Calculated properties

A full inhibitor layer of 1-octanethiol (bound by OctSH + OH* → C8H17S* + H2O) on a-HfO2 with a surface OH coverage of 6.7 per nm² (1.19 nm² supercell, coverage of 4.2 molecules/nm²) was studied in r²SCAN+rVV10 (remark: one patch of a glass that a learned potential made; the full layer is unfavourable at 200 °C and 100 Pa), where its diameter of the widest opening once the most weakly held molecule is removed equals 0.5 Å, its fraction of the surface covered by the molecules' van der Waals spheres equals 1, its diameter of the widest opening equals 0.0 Å and its mean height of the molecules' top atoms above the surface equals 8.6 Å.
A full inhibitor layer of pinacolborane (bound by HBpin → HBpin*) on TiN (100), bare (1.78 nm² supercell, coverage of 2.2 molecules/nm²) was studied in r²SCAN+rVV10 (remark: its electronic state is in doubt), where its diameter of the widest opening once the most weakly held molecule is removed equals 6.3 Å, its fraction of the surface covered by the molecules' van der Waals spheres equals 0.86, its diameter of the widest opening equals 1.6 Å and its mean height of the molecules' top atoms above the surface equals 5.4 Å.
Within r²SCAN+rVV10, a full inhibitor layer of aniline (bound by aniline → C6H6N* + H*, opening a bond of the surface) on OH/H-terminated Si0.5Ge0.5(100) (Si-OH and Ge-H on every dimer, alternating from side to side along the row) (1.22 nm² supercell, coverage of 3.3 molecules/nm²) (remark: this layer may not form) is found to have a diameter of the widest opening once the most weakly held molecule is removed of 3.9 Å, a fraction of the surface covered by the molecules' van der Waals spheres of 0.94, a diameter of the widest opening of 1.2 Å and a mean height of the molecules' top atoms above the surface of 3.8 Å.
Within r²SCAN+rVV10, a full inhibitor layer of 1,2-ethanedithiol (bound by ethanedithiol → C2H5S2* + ½ H2) on W (110), bare (1.48 nm² supercell, coverage of 3.4 molecules/nm²) (remark: a denser layer of further products may form) is found to have a diameter of the widest opening once the most weakly held molecule is removed of 2.7 Å, a fraction of the surface covered by the molecules' van der Waals spheres of 0.90, a diameter of the widest opening of 2.0 Å and a mean height of the molecules' top atoms above the surface of 4.3 Å.
A full inhibitor layer of butanethiol (bound by BuSH → C4H9S* + ½ H2) on bare Rh(111) (0.99 nm² cell, 7.0 molecules per nm²) was studied in r²SCAN+rVV10, where its diameter of the widest opening once the most weakly held molecule is removed equals 2.2 Å, its fraction of the surface covered by the molecules' van der Waals spheres equals 1, its diameter of the widest opening equals 0.1 Å and its mean height of the molecules' top atoms above the surface equals 8.0 Å.